First-principles data

compound; space group; system; theory; electron affinity [eV]
ordered Ga0.5Al0.5N; Pna2_1; (010) surface, 15.7 Å film; DFT-r2SCAN; 3.04
RbLi2F3; Immm; (100) surface, 3.8 Å film; DFT-r2SCAN; 0.60
Mg3WO6; P21/c; (001) surface, 11.3 Å film; MS1; 2.47
AlClHgS; P3m1; (11-20) surface, 3.6 Å film; DFT-r2SCAN; 2.66
AsP; P2_1/m; 2D form, 3 layers; rVV10; 4.57
In2Ga2N3As; P3m1; (11-20) surface, 7.1 Å film; DFT-r2SCAN; 4.51
Ga2S3; Cm; (010) surface, 5.5 Å film; DFT-PBEsol; 4.29
ordered In0.4Al0.6Sb; I-4m2; (100) surface, 4.5 Å film; MGGAC; 3.64
PrCrO4; I41/amd; (110) surface, 5.1 Å film; DFT-r2SCAN; 4.68
ordered In0.4Al0.6N; C2; (100) surface, 14.6 Å film; DFT-r2SCAN; 3.33
O3PdSe; C2/m; 2D form, 3 layers; rVV10; 4.56
SnGeSiO6; P312; (11-20) surface, 4.8 Å film; DFT-r2SCAN; 5.84
Br2NbS2; C2/m; 2D form, 3 layers; MVS; 4.12
Br3NaSn; Cmc2_1; 2D form, 2 layers; r²SCAN+rVV10; 3.86
HgK4P2; R-3m; (11-20) surface, 8.4 Å film; PBE0@PBE; 2.01
Bi2BrClO2; -; 2D form, under -2% of biaxial strain in its plane; DFT-HSE06; 4.13
BInN2; I-42d; (110) surface, 4.8 Å film; MGGAC; 3.92
ClLuMoO4; P-1; (001) surface, 13.0 Å film; r²SCAN+SOC; 5.54
BiCa2O6Sc; P2_1/c; (010) surface, 11.5 Å film; DFT-HSE06; 4.15
Br4CoCu2; I-42m; (101) surface, 4.9 Å film; DFT-HSE06; 3.63
Hf5S8Se2; -; sheet; DFT (LDA); 5.28
ReS6TaW; -; 2D form; HISS; 4.27
MgO4Se; I-4; (100) surface, 8.1 Å film; DFT-r2SCAN; 4.35
RbScTe2; P6_3/mmc; (11-20) surface, 10.6 Å film; HISS+SOC; 2.55
BiKTe2; R-3m; (11-20) surface, 6.8 Å film; DFT-HSE06; 3.48
Co2Ge3O8; C2/m; (100) surface, 4.8 Å film; HISS; 2.03
Cu2GeO3; Cc; (010) surface, 10.6 Å film; DFT-PBEsol; 5.67
Na5Cl4Br; C2/m; (110) surface, 11.4 Å film; v2-sregTM; 1.96
CdS3Se2Zn4; I-4m2; (100) surface, 3.9 Å film; vdW-DF-C09; 3.02
BaS3Te; Pnma; (001) surface, 16.5 Å film; DFT-PBEsol; 3.03
Pb3Se2Te; P-3m1; (11-20) surface, 4.4 Å film; DFT-r2SCAN; 3.21
Cd3Hg2S2Te3; R3m; (11-20) surface, 8.8 Å film; mBEEF; 4.35